Computed values

DFT-LDA predicts that BaCaZr2O6 (space group Fm-3m) has an electron effective mass m* of 0.48 m_e.

WC predicts that InGa3Al2N6 (space group Cm) has an electron effective mass m* of 0.18 m_e.

r2SCAN+D3(BJ)-ATM gives CaSrTi2O6 (space group Amm2) (-3% biaxial (001) strain at constant perpendicular cell length) an electron effective mass m* of 0.58 m_e.

GGA-PBEsol gives Al2O3 (space group Pna21) an electron effective mass m* of 0.37 m_e.